Simulation summary

| Formula | Symmetry | Functional | Remark | Elastic Debye temperature [K] | expt. |
|---|---|---|---|---|---|
| ordered Sn2.5Ge0.5C2 | Imm2 | PET-OMat-S (machine-learned potential) | - | 385.3 | - |
| ordered Sn0.5Ge0.5S | R3m | PBE | - | 247.6 | - |
| In4PAs3 | Pm | PBEsol | doubtful | 239.2 | - |
| intermetallic PtCuAl | P3m1 | PBEsol | - | 318.3 | - |
| Ga4PSb2As | Pm | PBEsol | - | 303.3 | - |
| high quartz (SiO2) | - | MACE-MPA-0 (machine-learned potential) | - | 541.4 | SiO2 (alpha-quartz, P3121): Debye temperature = 572 K (single crystal, 298 K, from elastic constants) |
| In2GaSbAs2 | Cm | PET-OMat-S (machine-learned potential) | - | 233.9 | - |
| ordered In0.5Al0.5B2Sb3 | Cm | PET-OMAD-S (machine-learned potential) | - | 305.2 | - |